harmonic transition-state theory on RPBE//rev-vdW-DF2 gives the reaction Al(CH3)3* → Al(CH3)2* + CH3* on Al/Ni-terminated NiAl(110) precovered with 1.8 (Cp) per nm² (1.64 nm² cell) (remark: may be too fast, as any rise to the separated fragments isn't counted) a log10 kf(200 °C) in s⁻¹ of 6.4, a log10 kf(300 °C) in s⁻¹ of 7.5, a log10 kf(400 °C) in s⁻¹ of 8.2 and a log10(reaction probability per collision from the gas) at 300 °C, site blocking by the layer ignored of -9.5.

LAK gives interstitial hydrogen in a monoclinic HfO2(010) stack between TiN(001) electrodes (monoclinic HfO2 side of interface 1, 7.8 Å from the outer electrode plane, sheet density 9.4×10¹³ cm⁻²) (remark: one site in one model) a charge state q(EF = EF,electrode) of -1 e, a number of electrons the electrode gains from the defect, from Bader analysis of -0.45 and a Q_Bader(H) of -0.59 e.

DFT (r2SCAN) gives an O atom (bonded to 2 In, 1 Ga and 1 Zn; 2.99 Å from the defect) at an O vacancy holding one H (charge -1; as H on metal; the missing O was bonded to 1 In, 1 Ga and 2 Zn; nearest metals In at 1.7 Å, In at 2.1 Å, Zn at 2.2 Å, Ga at 2.7 Å and Zn at 3.2 Å) in amorphous phase of In-Ga-Zn-O with 1:1:2 cation stoichiometry (remark: such values missed their lab check; a learned potential made the glass; metals trap two of the electrons, and in HSE06 such forms are almost never as stable as charge +1; includes a lasting rearrangement of the glass) a C_Q(¹⁷O) of -2.73 MHz and an EFG asymmetry parameter η of 0.52.

transition-state theory on r2SCAN+rVV10 gives HfCl4 adsorbed on clean Ir(111) (cell footprint 1.02 nm², gas pressure set to 10 Pa) a log10 of the fractional coverage of physisorbed or chemisorbed intact molecules in equilibrium with the gas at 250 °C, not counting reactions of 0.0.

r2SCAN on r2SCAN+rVV10 geometries predicts that an N atom (in C8H25N4Zr; bonded to 2 C and Zr; one of 2 alike) of reacted Zr(NMe2)4 (turned into C8H25N4Zr (with H from the slab, on Ga and O)) on amorphous InGaZnO4 surface at a coverage of 6.9 OH per nm² (adsorbate coverage of 0.86 per nm²) (remark: one small patch, and a learned potential made the glass; the surface is metastable, as it has a lower form; other products may be lower) has a Q_Bader of N (ground state) of -1.28 e, an atoms-in-molecules (AIM) charge on N with the core vacancy present and its charge counted of -1.20 e, a screening electrons gained by the adsorbate with the core hole (Bader count, which overstates charge transfer) of 0.19 and a spread of the N 1s initial-state shifts across like atoms (highest minus lowest) of 0.06 eV.

PBEsol at r2SCAN's lattice gives the H interstitial adjacent to C on a lattice site (H_i–C_Si) in diamond cubic Si (Fd-3m, cubic) (C3v-symmetric defect, net charge 0) a bond length r(C–H) at the defect centre (64-site cell, one-point Brillouin-zone sampling) of 1.138 Å.

ωB97M-V//ωB97X-D3(BJ) gives the gas-phase dissociative electron attachment e⁻ + In(tBu)3 → In(tBu)2 + tBu⁻ (remark: not checked against measurements) a thermochemical onset at 0 K of 2.25 eV.

scalar-relativistic CCSD(T) predicts that an isolated neutral Al–Ru atom pair (lowest-energy state found, with respect to the isolated atoms) (remark: not checked against measurements) has an interatomic potential energy U(r) at r = 0.5 Å of 1093.2 eV, an interatomic potential energy U(r) at r = 0.6 Å of 618.4 eV, an interatomic potential energy U(r) at r = 0.8 Å of 237.6 eV, an interatomic potential energy U(r) at r = 0.9 Å of 151.2 eV, an interatomic potential energy U(r) at r = 1 Å of 95.05 eV and an interatomic potential energy U(r) at r = 1.1 Å of 59.37 eV.